CdInPSe (No. 160), N$_\text{Se}$ defect | DFT-HSE06 | transition level above valence band (0/-1) 0.05 eV | transition level below conduction band (0/-1) 1.31 eV
ReI$_{3}$ (No. 11), V$_\text{I}$ defect, Wyckoff position 4f (0.15, 0.59, 0.98) | r²SCAN+rVV10 with HSE06 band edges | unpaired electrons (charge +1) 0.00 | unpaired electrons (charge 0) 1
KCu4AsS4 (P21), N on S's site, site 2a at 0.04 0.44 0.6, in the growth that favours it most | r²SCAN with HSE06 band edges | formation energy with Fermi level in mid gap 2.35 eV
β-Ga$_{2}$O$_{3}$, diffusion of interstitial Ge, q=+2 | DFT-HSE06 (remark: this method missed its lab check) | migration barrier (along [0 1 0]) 0.83 eV
MnGe(BO$_{3}$)$_{2}$ (No. 148), (01$\bar{1}$2)-oriented surface, B termination above O | r²SCAN+U | moment within spheres of topmost atoms (Mn) 4.21 μB
KOH·4H$_{2}$O (No. 14), (11$\bar{1}$)-oriented surface, O termination above KH$_{3}$ | r²SCAN+rVV10 | outer atoms move out from slab middle (O) -0.15 Å
BaGeF$_{6}$ (No. 166), excess electron self-trapped as a small polaron | DFT-r2SCAN | trapping energy 1.64 eV | level below conduction band 4.24 eV | distortion energy 2.60 eV | hopping barrier 0.99 eV
Eu5Zr3S12 (P-62m), neutral S vacancy, site 3f at 0.53 0 0, S-rich | DFT-r2SCAN | formation energy 1.6 eV
Ruddlesden-Popper Sr$_{2}$TiO$_{4}$, O vacancy hopping, ion charge: -2, path: the easiest that leads in all three directions | r²SCAN on a learned potential's paths | migration barrier in all three directions 1.57 eV
w-AlN, Si$_\text{Al}$ defect, growth conditions giving the lowest defect formation energy | r²SCAN with HSE06 band edges (remark: further charges may be stable) | formation energy with Fermi level at valence band top (charge +1) -3.08 eV | formation energy with Fermi level at valence band top (charge -1) 8.36 eV
Al<sub>2</sub>BiS<sub>4</sub> (P4/nnc, #126), substitutional Se on the S site, optimal growth conditions for forming the defect | r²SCAN with HSE06 band edges (remark: further charges may be stable) | formation energy with Fermi level at valence band top (charge 0) 0.02 eV
half-Heusler MgCuSb (F-43m) | DFT-r2SCAN | states at Fermi level with spin-orbit coupling 0.11 per eV per atom
BaAu$_{2}$O$_{4}$ (No. 88), C$_\text{O}$ defect | r²SCAN with HSE06 band edges (remark: further charges may be stable) | transition level above valence band (0/-1) 2.22 eV | transition level below conduction band (0/-1) 0.88 eV | transition level above valence band (-1/-2) 2.71 eV | transition level below conduction band (-1/-2) 0.39 eV
BiFeIrO6 (P-31c) | DFT-r2SCAN | formation energy -1.0 eV per atom
Sr2CoNbO6 (Fm-3m), (100) surface, ending in CoNbO4 over Sr2O2, from the bulk band edges | r²SCAN+U | ionization potential 6.4 eV
Bi$_{4}$Te$_{3}$S$_{3}$ (No. 160), V$_\text{Te}$ defect, 3a position with (x, y, z) = (0, 0, 0.19) | DD-RSH-CAM (remark: further charges may be stable) | transition level above valence band (+2/+1) 0.64 eV | transition level below conduction band (+2/+1) 0.00 eV | transition level above valence band (+1/0) 0.64 eV | transition level below conduction band (+1/0) 0.00 eV
BaFe$_{4}$O$_{7}$ (No. 176), (10$\bar{1}$1)-oriented surface, O termination above O and Fe | r²SCAN+U | outer atoms move out from slab middle (O) -0.03 Å
Ba$_{2}$Si$_{3}$O$_{8}$ (No. 4), (001)-oriented surface, O termination above Ba, from the bulk band edges | DFT-r2SCAN | ionization potential 5.6 eV
RbMoO$_{3}$(IO$_{3}$) (No. 33), N$_\text{O}$ defect, 4a site at x = 0.06, y = 0.52, z = 0.97, in equilibrium with the competing phases the host would decompose into | r²SCAN with HSE06 band edges (remark: further charges may be stable) | formation energy with Fermi level in mid gap 5.57 eV
monoclinic ZrO$_{2}$ (No. 14), Sc$_\text{Zr}$ defect | DFT-HSE06 (remark: shallow levels aren't counted) | lowest stable charge -1 e
CuInSeS (Cc), (010) surface, ending in CuS over In, from the bulk band edges | DFT-r2SCAN | electron affinity 4.9 eV
Sc$_{6}$Ru$_{7}$Al$_{16}$ (No. 225), (100)-oriented surface, 4 Al termination above Sc | DFT-r2SCAN | work function 4.1 eV
Al6C3N2 (R-3m), Co on Al's site, site 6c at 0 0 0.31 | r²SCAN with HSE06 band edges (remark: further charges may be stable) | unpaired electrons (charge -2) 2
IrTe6Br3 (R-3c), Cl on Br's site, in equilibrium with the phases into which the crystal would decompose | r²SCAN+rVV10 with HSE06 band edges | formation energy with Fermi level at valence band top (charge 0) 0.10 eV